Simulation summary

Within HISS, Hg on the Hf site in baddeleyite-type HfO₂ (net spin 1 μB at charge -3 and 0 μB at charge -4, in a metastable form at charge -3) (remark: one charge is never the lowest (negative U); it has rearranged away from the named sites; the host also self-traps holes; such values missed their lab check) is found to have a vertical emission energy for radiative hole capture at charge state -4 of 3.14 eV and a vertical optical ionization energy, hole to the valence band, initial charge state -3 of 6.28 eV.